DFT results

[r2SCAN+rVV10] a-Sn28.3Zn4.9In2.1O64.7 (remark: a learned potential made the glass): ρ = 6.594 g/cm^3, Young modulus = 121 GPa, mean cation coordination number = 5.75, bond length (mean) = 2.068 Å, E_form = -1.73 eV per atom
[r2SCAN+rVV10] a-Si25.6B4.6Ba3.2Y2.1O64.5 (remark: a learned potential made the glass): ρ = 2.774 g/cm^3, Young modulus = 61.3 GPa, mean cation coordination number = 4.27, bond length (mean) = 1.836 Å, E_form = -3.00 eV per atom
[r²SCAN] titanium-zirconium metallic glass (69 at.% Ti and 31 at.% Zr) (remark: a learned potential made the glass): ρ = 5.303 g/cm^3, ⟨CN⟩ = 12.0, bond length (mean) = 2.989 Å, E_form = 0.135 eV per atom
[r2SCAN+rVV10] amorphous Al64Si31P5 oxide (remark: a learned potential made the glass): ρ = 2.773 g/cm^3, Young modulus = 110 GPa, mean cation coordination number = 4.26, bond length (mean) = 1.736 Å, E_form = -3.06 eV per atom
[r2SCAN+rVV10] a-B29.4Ca13.2O57.4 (remark: a learned potential made the glass): ρ = 2.568 g/cm^3, Young modulus = 61.2 GPa, mean cation coordination number = 4.31, bond length (mean) = 1.890 Å, E_form = -2.84 eV per atom
[r2SCAN+rVV10] a-Si24.6Mg14Y3.8O34.5N23 (remark: a learned potential made the glass): ρ = 3.167 g/cm^3, Young modulus = 144 GPa, mean cation coordination number = 4.45, bond length (mean) = 1.902 Å, E_form = -2.29 eV per atom
[r2SCAN+rVV10] a-Si25.9Ca11.1O63 (remark: a learned potential made the glass): ρ = 2.555 g/cm^3, Young modulus = 63.7 GPa, mean cation coordination number = 4.58, bond length (mean) = 1.927 Å, E_form = -3.08 eV per atom
[r2SCAN+rVV10] a-Si26La14O34.2N25.8 (remark: a learned potential made the glass): ρ = 4.345 g/cm^3, Young modulus = 105 GPa, mean cation coordination number = 5.01, bond length (mean) = 2.099 Å, E_form = -2.43 eV per atom
[r2SCAN+rVV10] amorphous indium-germanium-tellurium (12 at.% In, 38 at.% Ge and 50 at.% Te) (remark: a learned potential made the glass): ρ = 5.639 g/cm^3, Young modulus = 31.0 GPa, ⟨CN⟩ = 3.14, bond length (mean) = 2.758 Å, E_form = -0.0313 eV per atom
[r²SCAN] tungsten-tantalum metallic glass (64 at.% W and 36 at.% Ta) (remark: a learned potential made the glass): ρ = 17.61 g/cm^3, ⟨CN⟩ = 12.8, bond length (mean) = 2.926 Å, E_form = 0.278 eV per atom
[r2SCAN+rVV10] a-Al21.4Ti15.5O63.1 (remark: a learned potential made the glass): ρ = 3.523 g/cm^3, Young modulus = 137 GPa, mean cation coordination number = 5.06, bond length (mean) = 1.873 Å, E_form = -3.24 eV per atom
[r2SCAN+rVV10] a-Si27.8Ba8.3O63.9 (remark: a learned potential made the glass): ρ = 3.149 g/cm^3, Young modulus = 54.6 GPa, mean cation coordination number = 4.70, bond length (mean) = 2.034 Å, E_form = -3.08 eV per atom
[a learned potential] a-Si18.7Ta10Sc3.5O67.7: ρ = 3.856 g/cm^3, atomic number density = 64.91 atoms/nm³, mean cation coordination number = 4.527
[r2SCAN+rVV10] amorphous Ge29Te46Se25 (remark: a learned potential made the glass): ρ = 4.975 g/cm^3, Young modulus = 18.7 GPa, ⟨CN⟩ = 2.61, bond length (mean) = 2.561 Å, E_form = -0.0350 eV per atom
[r2SCAN+rVV10] a-Si32Mg2.8O61.9N3.3 (remark: a learned potential made the glass): ρ = 2.321 g/cm^3, Young modulus = 72.3 GPa, mean cation coordination number = 4.02, bond length (mean) = 1.664 Å, E_form = -2.84 eV per atom
[r²SCAN] tungsten-silicon metallic glass (66 at.% W and 34 at.% Si) (remark: a learned potential made the glass): ρ = 14.46 g/cm^3, ⟨CN⟩ = 12.2, bond length (mean) = 2.782 Å, E_form = 0.140 eV per atom
[r2SCAN+rVV10] amorphous In75Sn15Ga10 oxide (remark: a learned potential made the glass): ρ = 6.776 g/cm^3, Young modulus = 117 GPa, mean cation coordination number = 5.59, bond length (mean) = 2.123 Å, E_form = -1.81 eV per atom
[r2SCAN+rVV10] a-La18.6Zr15.3Ge2.6O63.6 (remark: a learned potential made the glass): ρ = 5.779 g/cm^3, Young modulus = 95.8 GPa, mean cation coordination number = 6.41, bond length (mean) = 2.310 Å, E_form = -3.58 eV per atom
[r2SCAN+rVV10] amorphous Sb22As19Se59 (remark: a learned potential made the glass): ρ = 4.866 g/cm^3, Young modulus = 17.4 GPa, ⟨CN⟩ = 2.47, bond length (mean) = 2.548 Å, E_form = -0.112 eV per atom
[r2SCAN+rVV10] a-Si11.2Zr8.6Al8.3B7.9O64 (remark: a learned potential made the glass): ρ = 3.149 g/cm^3, Young modulus = 82.9 GPa, mean cation coordination number = 4.41, bond length (mean) = 1.797 Å, E_form = -3.06 eV per atom
[r2SCAN+rVV10] a-Hf25.1Ta4.7Mg4.1O66.1 (remark: a learned potential made the glass): ρ = 8.743 g/cm^3, Young modulus = 139 GPa, mean cation coordination number = 6.14, bond length (mean) = 2.078 Å, E_form = -3.56 eV per atom
[r²SCAN] cobalt-nickel-phosphorus metallic glass (68 at.% Co, 13 at.% Ni and 19 at.% P) (remark: a learned potential made the glass): ρ = 8.146 g/cm^3, ⟨CN⟩ = 11.9, bond length (mean) = 2.480 Å, E_form = -0.109 eV per atom
[r2SCAN+rVV10] amorphous In68Si26Al6 oxide (remark: a learned potential made the glass): ρ = 5.520 g/cm^3, Young modulus = 90.8 GPa, mean cation coordination number = 5.10, bond length (mean) = 2.030 Å, E_form = -2.20 eV per atom
[r2SCAN+rVV10] amorphous silicon-tellurium (15 at.% Si and 85 at.% Te) (remark: a learned potential made the glass): ρ = 5.162 g/cm^3, Young modulus = 18.9 GPa, ⟨CN⟩ = 2.39, bond length (mean) = 2.682 Å, E_form = 0.0753 eV per atom
[r²SCAN] amorphous Fe63Co27Hf5Ta5 (remark: a learned potential made the glass): ρ = 9.221 g/cm^3, ⟨CN⟩ = 12.8, bond length (mean) = 2.618 Å, E_form = 0.0455 eV per atom
[r2SCAN+rVV10] amorphous germanium-phosphorus-selenium-sulfur (22 at.% Ge, 15 at.% P, 32 at.% Se and 31 at.% S) (remark: a learned potential made the glass): ρ = 3.282 g/cm^3, Young modulus = 15.3 GPa, ⟨CN⟩ = 2.59, bond length (mean) = 2.280 Å, E_form = -0.171 eV per atom
[a learned potential] a-Si16.2Al13.5Mg8.9O61.5: ρ = 2.575 g/cm^3, atomic number density = 76.86 atoms/nm³, mean cation coordination number = 4.266
[r2SCAN+rVV10] a-In19.1Zn12.6Si6.5Sn2.4O59.3 (remark: a learned potential made the glass): ρ = 5.801 g/cm^3, Young modulus = 104 GPa, mean cation coordination number = 4.98, bond length (mean) = 2.043 Å, E_form = -1.95 eV per atom
[r²SCAN] nickel-yttrium-niobium metallic glass (63 at.% Ni, 24 at.% Y and 13 at.% Nb) (remark: a learned potential made the glass): ρ = 7.393 g/cm^3, bond length (mean) = 2.789 Å, E_form = -0.206 eV per atom
[r2SCAN+rVV10] a-Si37.8Ca4.2O14.5N43.5 (remark: a learned potential made the glass): ρ = 2.955 g/cm^3, Young modulus = 197 GPa, mean cation coordination number = 4.24, bond length (mean) = 1.840 Å, E_form = -1.55 eV per atom
[r²SCAN] amorphous iron-silicon-phosphorus (57 at.% Fe, 19 at.% Si and 24 at.% P) (remark: a learned potential made the glass): ρ = 6.251 g/cm^3, ⟨CN⟩ = 10.6, bond length (mean) = 2.499 Å, E_form = -0.116 eV per atom
[r2SCAN+rVV10] amorphous germanium-antimony-selenium (7 at.% Ge, 12 at.% Sb and 81 at.% Se) (remark: a learned potential made the glass): ρ = 4.514 g/cm^3, Young modulus = 14.7 GPa, ⟨CN⟩ = 2.28, bond length (mean) = 2.453 Å, E_form = -0.0502 eV per atom